DFT results

Calculations on the manganese vanadium chloride MnV5Cl12 (C2/m) with HSE yield a largest unsigned sphere-projected magnetic moment among manganese sites of 4.48 Bohr magnetons and a largest unsigned sphere-projected magnetic moment among vanadium sites of 2.49 Bohr magnetons.